Computed values

Formula  System  Method  Remark  Energy relative to the bulk rutile (P42/mnm) phase [meV per cation]
unsupported 6-cation-layer slab model of the rutile (P42/mnm) TiO2 (100) surface  uncovered surfaces  LDA on r2SCAN+rVV10 geometries  not checked against measurements; these methods wrongly put other TiO2 phases below rutile  301.9